Simulation summary

We ran GGA-PBEsol on GdTl9Te6 (I4/m) and found that its calculated widest gap in the density of states around EF is 0.228 eV and its calculated energy gap between occupied and unoccupied states is 0.228 eV. We ran GGA-PBEsol on a neutral F vacancy (4-fold site) in CsLaPbF6 (P3) (27-atom cell) and found that its calculated widest gap in the density of states around EF is 3.475 eV and its calculated energy gap between occupied and unoccupied states is 0.535 eV. We ran SCAN+rVV10 on hydrogen on the oxygen site in ZnO (zinc oxide) (substitution level 1/24) and found that its calculated widest gap in the density of states around EF is 1.507 eV and its calculated energy gap between occupied and unoccupied states is 0.000 eV. Experiment gives undoped ZnO (wurtzite, P63mc) a band gap of 3.2 eV. When a neutral magnesium monovacancy in Mg6NiO8 (Fm-3m) (supercell size: 30 atoms) is calculated with GGA-PBEsol, the calculated widest gap in the density of states around EF is 1.048 eV and the calculated energy gap between occupied and unoccupied states is 0.000 eV. We ran HSE06 hybrid DFT on Ir substituting for V in HfV2O7 (Pa-3) (1 in 8) and found that its calculated widest gap in the density of states around EF is 2.210 eV and its calculated energy gap between occupied and unoccupied states is 2.210 eV. When Ti substituting for Hf in HfFe4Ge6 (I-42m) (1 in 4) is calculated with HISS+SOC, the calculated widest gap in the density of states around EF is 0.829 eV and the calculated energy gap between occupied and unoccupied states is 0.829 eV. When a neutral phosphorus-on-sulfur antisite in a sheet of Ag2CdP2S6 (supercell size: 33 atoms) is calculated with HISS, the calculated widest gap in the density of states around EF is 1.601 eV, the calculated energy gap between occupied and unoccupied states is 1.569 eV, the total spin moment per cell is 1 μ_B and the maximum local spin moment is 0.383 μ_B. When W2CrTeO12 (P1) is calculated with DD-r²SCANH, the calculated widest gap in the density of states around EF is 3.648 eV and the calculated energy gap between occupied and unoccupied states is 3.648 eV. We ran HSE06 hybrid DFT on a neutral oxygen monovacancy (site 3 of 3) in CaSe2O5 (calcium diselenite) (C2/c) (supercell size: 32 atoms) and found that its calculated widest gap in the density of states around EF is 3.305 eV and its calculated energy gap between occupied and unoccupied states is 3.305 eV. We ran HSE06 hybrid DFT on Rb3LaCl6 (R-3) and found that its calculated widest gap in the density of states around EF is 6.489 eV and its calculated energy gap between occupied and unoccupied states is 6.489 eV. We ran r²SCAN+D4 on Se substituting for P (site 2 of 2) in Sr8AuP5 (I-4) (1 in 10) and found that its calculated widest gap in the density of states around EF is 0.966 eV and its calculated energy gap between occupied and unoccupied states is 0.000 eV. We ran r2SCAN meta-GGA on a neutral cadmium monovacancy (site 4 of 4) in Mg3Cd4S6Se (Cm) (supercell size: 28 atoms) and found that its calculated widest gap in the density of states around EF is 1.886 eV and its calculated energy gap between occupied and unoccupied states is 0.000 eV. When Al7P4As3 (P1) is calculated with GW (G₀W₀@r²SCAN), the calculated widest gap in the density of states around EF is 2.268 eV and the calculated energy gap between occupied and unoccupied states is 2.268 eV. We ran mBJ on AgInSTe (I2_12_12_1) and found that its calculated widest gap in the density of states around EF is 1.209 eV and its calculated energy gap between occupied and unoccupied states is 1.209 eV. When yttrium on the indium site in corundum-type indium sulfide (doped with 6.25% yttrium) is calculated with HSE06 hybrid DFT, the calculated widest gap in the density of states around EF is 1.627 eV and the calculated energy gap between occupied and unoccupied states is 1.627 eV. In experiments on undoped In2S3 (I41/amd), the band gap is 2.1 eV. When bismuth on the silicon site in wurtzite-stannite Cu2MnSiSe4 (substitution level 1/4) is calculated with HSE06 hybrid DFT, the calculated widest gap in the density of states around EF is 1.166 eV, the calculated energy gap between occupied and unoccupied states is 0.396 eV, the total spin moment per cell is 19 μ_B and the maximum local spin moment is 4.501 μ_B.